Simulation summary

scission of surface-bound W(CH2)(CH3)5 into surface-bound W(CH3)5 and CH2 on W(110); rev-vdW-DF2 (remark: a lower path, on which other bonds change too, may exist; a reactant or product has no intact minimum); length of the breaking W-C bond in the transition state: 2.79 Å; transition-state imaginary-mode wavenumber with immobile slab atoms, sign dropped: 93 cm⁻¹; q_ads(TS), net Bader charge: -1.83 e